1. free-standing slab model of the anatase (I41/amd) TiO₂ (101) surface containing 6 cation layers, 2×1 cell, bare, doped with 1 Sr for Ti and 1 O vacancy per 39 Å² cell, dopants in the outermost cation layer: LDA on r2SCAN+rVV10 geometries (remark: the same calculation in r2SCAN+rVV10 missed its lab check; includes a lasting rearrangement of the host) E_seg relative to the middle of the film (negative means favorable) -1.312 eV per Sr